First-principles data

Cs₂KScBr₆ (Fm3̄m, No. 225) by DD-r²SCANH with spin-orbit coupling -> minimum direct energy gap less the fundamental gap with the dielectric-dependent hybrid DD-r²SCANH 0.00 eV
ramsdellite TiO₂ by r²SCAN+rVV10 -> calculated density 3.98 g/cm³, decomposition energy (negative if stable) 63 meV atom⁻¹, cohesive energy 6.86 eV/atom [measured: density 3.87 g/cm³ (TiO2-R (ramsdellite)); TiO2 (rutile, P42/mnm): cohesive energy 6.6 eV per atom]